Computed values

triclinic In$_{2}$Ga$_{5}$GeP$_{2}$Sb$_{6}$ (P1), closely spaced impurity pair by vdW-DF-C09 (remark: doubtful: it includes the strain energy of another functional's geometry) → defect–defect interaction energy (negative if attractive) -0.134 eV